Computed values

formation of cyclo[CH(SiH2)CHCHCHCH]* and H* from cyclo[CH(SiH3)CHCHCHCH]* on the Si termination of tetragonal MoSi2(112) by harmonic transition-state theory on RPBE//rev-vdW-DF2 (remark: the surface itself rearranges) -> log10 of the backward rate constant in s⁻¹ (300 °C, per site at unit coverages) -3.0
the reaction Ru(tmm)(CO)3* + O* → Ru(CH2C(CH)CH2)(CO)3* + OH* on Ru(0001), tmm: trimethylenemethane by harmonic transition-state theory on RPBE//rev-vdW-DF2 (remark: a ligand is bound by another atom than usual) -> log10 of the backward rate constant in s⁻¹ (300 °C, per site at unit coverages) -0.3
*Mo(CO)6 + *O → *Mo(CO)5 + *CO2 on Mo(111) by harmonic transition-state theory on rev-vdW-DF2 (remark: this method missed its lab check on barriers) -> log10 of the backward rate constant in s⁻¹ (300 °C, per site at unit coverages) -1.9
loss of one Cl atom from adsorbed Ti(CH3)Cl3 to the surface, forming Ti(CH3)Cl2* and Cl*, on Si-terminated TiSi2 (C54) (111) by harmonic transition-state theory on optB88-vdW//rev-vdW-DF2 (remark: the same calculation in rev-vdW-DF2 missed its lab check on barriers; a pose that displaces a surface atom is lower) -> log10 of the backward rate constant in s⁻¹ (300 °C, per site at unit coverages) 8.9
the reaction Hdmap* → dmap* + H* on Cu(111), Hdmap: 1-dimethylamino-2-propanol, dmap: 1-dimethylamino-2-propoxide by harmonic transition-state theory on RPBE//rev-vdW-DF2 -> log10 of the backward rate constant in s⁻¹ (300 °C, per site at unit coverages) 4.2, log10 of the reaction probability per collision from the gas (300 °C) -20.0
the reaction HCO* → CH* + O* on Si-terminated tetragonal WSi2(112) by harmonic transition-state theory on optB88-vdW//rev-vdW-DF2 (remark: the same calculation in rev-vdW-DF2 missed its lab check on barriers; the surface itself rearranges) -> log10 of the backward rate constant in s⁻¹ (300 °C, per site at unit coverages) -6.3
reaction ring-C6* → chain-C6* on Ru/Si-terminated CsCl-type RuSi(110), chain-C6: a chain of bare carbon atoms, ring-C6: a ring of bare carbon atoms by harmonic transition-state theory on r2SCAN+rVV10//rev-vdW-DF2 (remark: the same calculation in rev-vdW-DF2 missed its lab check on barriers) -> log10 of the backward rate constant in s⁻¹ (300 °C) -0.3
Nb(CH3)3Cl2* + H* -> Nb(CH3)2Cl2* + CH4* step on the Si-terminated NbSi2(10-12) slab by harmonic transition-state theory on optB88-vdW//rev-vdW-DF2 (remark: the same calculation in rev-vdW-DF2 missed its lab check on barriers; the surface itself rearranges) -> log10 of the backward rate constant in s⁻¹ (300 °C, per site at unit coverages) -7.5
the reaction Al(acac)(CH3)2* → Al(acac)(CH3)* + CH3* on Rh(111), acac: acetylacetonate by harmonic transition-state theory on optB88-vdW//rev-vdW-DF2 (remark: the same calculation in rev-vdW-DF2 missed its lab check on barriers) -> log10 of the backward rate constant in s⁻¹ (300 °C, per site at unit coverages) 8.9, log10 of the reaction probability per collision from the gas (300 °C) 0.0
decomposition of adsorbed CH3C(C)NC to adsorbed CH3CC and adsorbed CN on Al/Co-terminated CoAl(110) by harmonic transition-state theory on optB88-vdW//rev-vdW-DF2 (remark: the same calculation in rev-vdW-DF2 missed its lab check on barriers) -> log10 of the backward rate constant in s⁻¹ (300 °C, per site at unit coverages) 3.6
Mo(NH2)I3* → Mo(NH2)I2* + I* on the Mo/N-terminated β-Mo2N(001) surface by harmonic transition-state theory on RPBE//rev-vdW-DF2 (remark: the program warned about an electronic state; further bonds break past the saddle) -> log10 of the backward rate constant in s⁻¹ (300 °C, per site at unit coverages) 8.4
AlH2Cl* → AlHCl* + H* on Al/Ni-terminated NiAl(110) by harmonic transition-state theory on RPBE//rev-vdW-DF2 -> log10 of the backward rate constant in s⁻¹ (300 °C, per site at unit coverages) 10.3, log10 of the reaction probability per collision from the gas (300 °C) 0.0
reaction Al(C2H5)2(Cp)* → Al(C2H5)(Cp)* + C2H5* on Al-terminated γ-TiAl(110) by harmonic transition-state theory on optB88-vdW//rev-vdW-DF2 (remark: the same calculation in rev-vdW-DF2 missed its lab check on barriers; no saddle was found on the path) -> log10 of the backward rate constant in s⁻¹ (300 °C, per site at unit coverages) 10.2, log10 of the reaction probability per collision from the gas (300 °C) 0.0